formula & space group & system & theory & remark & result & expt. \\
\hline
K2CdO2 & Pbcn, No. 60 & potassium-on-cadmium antisite & r²SCAN with HSE06 band edges & further charges may be stable & no. of unpaired e⁻ (charge 0) 1; no. of unpaired e⁻ (charge -1) 0.00 & - \\
BaMnO(BO3) & Pnma, No. 62 & (1 0 1) face, terminated by O (out of BaO3), with B, Ba, BaO2 (out of BaO3) and O beneath & r²SCAN+U & - & ESS − EV (filled surface states) 0.31 eV; half the trace of the surface stress tensor (tensile positive) 0.9 N/m & - \\
Zr2(PO4)2(SeO4) & Cc, No. 9 & (0 0 1) face, O-terminated, with Zr beneath, from the bulk band edges & r2SCAN & - & electron affinity χ 4.1 eV & - \\
MgZrN2 & R-3m, No. 166 & substitutional sulfur on the nitrogen site, at the defect's most favorable μ limit & r²SCAN with HSE06 band edges & further charges may be stable & formation energy for EF in the middle of the band gap 1.24 eV & - \\
ordered ZnSe0.875S0.125 & F-43m, No. 216 & substitutional fluorine on the selenium site, Wyckoff site 24g, x = 0.5, y = 0.25, z = 0.25 & r²SCAN with HSE06 band edges & - & ZPL for capture of a valence-band hole (initial charge state -1) 1.56 eV; lattice relaxation energy for hole capture by the -1 charge state 0.68 eV; avg. phonon energy (h⁺ capture at q = -1) 21 meV; lower bound to the Huang-Rhys S factor for hole capture at a centre in charge state -1 32.7; classical barrier for nonradiative hole capture in charge state -1 0.28 eV; luminescence peak if a centre of charge -1 captures a hole radiatively 0.88 eV & - \\
Sr2CaMoO6 & P21/c & Co on Mo's site & r²SCAN with HSE06 band edges & - & luminescence band width at 300 K for capture of a hole by the defect with charge -2 0.52 eV & - \\
rutile GeO2 & P42/mnm & As on Ge's site next to a vacancy of Ge & HSE06 & the host may rearrange around As_Ge–v_Ge(0); As_Ge–v_Ge can rearrange into a lower defect; v_Ge(0) can rearrange into a lower defect; the host may rearrange around v_Ge(0); v_Ge can rearrange into a lower defect & complex binding energy (energy cost of separating the pair) for neutral pair from neutral constituents 3.05 eV & - \\
ZnPdPt2O6 & Cmmm & (021) surface, ending in 2 O over O, from the bulk band edges & HSE06 & - & electron affinity χ 4.6 eV & - \\
MnPtS4 & C2/m, No. 12 & (1 0 0) face, terminated by 2 S, with MnPt beneath & r²SCAN+rVV10 & - & surface energy 0.2 J/m2 & - \\
AgCuCdSiS4 & Pmn21, No. 31 & substitutionally disordered alloy & HSE06 & - & calculated SOC-corrected band gap 2.22 eV; calculated band gap bowing parameter 0.15 eV & - \\
TmMoO4F & C2/m, No. 12 & oxygen self-interstitial & r²SCAN with HSE06 band edges & further charges may be stable & luminescence band width at 300 K for capture of a hole by the defect with charge -2 0.70 eV & - \\
La2Si3O9 & C2/m, No. 12 & (1 0 0) face, O-terminated, with LaO beneath & r2SCAN & - & calculated band gap at the surface 4.42 eV & - \\
Zr3AlC & Cmcm, No. 63 & (0 1 0) face, terminated by 2 Al, with 2 Zr beneath and, on the other side, terminated by 2 Zr, with Zr beneath & r2SCAN & - & γ_avg 1.96 J/m2; azimuthally averaged mean surface stress (tensile > 0) 1.5 N/m & - \\
TbAl3Cl12 & P3112, No. 151 & (10-12) face, Cl-terminated, with Cl and 2 Cl beneath, from the bulk band edges & r²SCAN+rVV10 & 4f levels left out & E_vac − E_VBM 8.2 eV & - \\
ordered Mg0.5Zn0.5Se & P3m1, No. 156 & (10-12) face, terminated by half a layer of Mg, with Se beneath, from the bulk band edges & r²SCAN+rVV10 & - & electron affinity χ 4.2 eV & - \\
NiGeO3 & R-3 & (0001) surface, ending in Ni over 3 O & r²SCAN+U & - & lowest empty surface level below the bottom of the conduction band 0.65 eV; half the trace of the surface stress tensor (tensile positive) -1.1 N/m & - \\
HfNi2Pt & P4/mmm, No. 123 & (1 0 0) face, NiPt-terminated, with HfNi beneath and, on the other side, HfNi-terminated, with NiPt beneath & r2SCAN & - & γ_avg 2.44 J/m2; azimuthally averaged mean surface stress (tensile > 0) 3.5 N/m & - \\
MgHF3 & P21/m & - & r²SCAN+rVV10 & - & geometric thickness of one layer (without vdW radii) 3.09 Å; bulk layer spacing d 4.69 Å; shortest interlayer contact distance d_min 2.61 Å & - \\
NaErS2 & R-3m, No. 166 & substitutional iron on the erbium site, at the defect's most favorable μ limit & r²SCAN with HSE06 band edges & - & formation energy at the VBM for charge state +2 0.39 eV; formation energy at the VBM for charge state +1 0.51 eV; formation energy at the VBM for charge state 0 0.90 eV; formation energy at the VBM for charge state -1 2.66 eV; formation energy at the VBM for charge state -2 5.93 eV; formation energy at the VBM for charge state -3 10.06 eV & - \\
3C-carborundum & F-43m, No. 216 & substitutional beryllium on the silicon site & HSE06 & further charges may be stable & (1−/0) level relative to the valence band maximum 0.48 eV; (1−/0) level's depth below the conduction band minimum 1.75 eV; (2−/1−) level relative to the valence band maximum 1.28 eV; (2−/1−) level's depth below the conduction band minimum 0.95 eV & SiC (6H, P63mc): defect level above the valence band = 0.6 eV (for Be, acceptor, one of several levels listed), defect level above the valence band = 320 meV (for Be, 280 to 420 K, acceptor, photoluminescence), defect level above the valence band = 0.6 eV (for Be, 300 to 1000 K, acceptor, second of two levels, Hall data); SiC (phase not stated): defect level above the valence band = 0.6 eV (for Be, Hall mobility, acceptor, one of two levels of double acceptor, simplified analysis, Hall measurements) \\
CsI4 & P21/c, No. 14 & (1 0 0) face, terminated by half a layer of I, with half a layer of I and I beneath & r²SCAN+rVV10 & - & calculated band gap at the surface 1.89 eV & - \\
Ba3Ga10GeO20 & C2/m & (110) surface, ending in O over BaGa2O2 and, on the other side, ending in O over Ga and O & r2SCAN & - & γ_avg 1.45 J/m2; ESS − EV (filled surface states) 0.79 eV; azimuthally averaged mean surface stress (tensile > 0) -0.2 N/m & - \\
BaTi4O9 & Pmmn & Ba and Ti on each other's sites, charge: 0 & r2SCAN & ends as another defect, in which an exchanged atom lies far from the site that it was given & E_f (close antisite pair) 3.01 eV & - \\
potassium orthomolybdate & C2/m, No. 12 & (2 0 -1) face, K-terminated, with O beneath & r2SCAN & - & outward displacement of the outermost K atoms relative to the slab centre -0.18 Å & - \\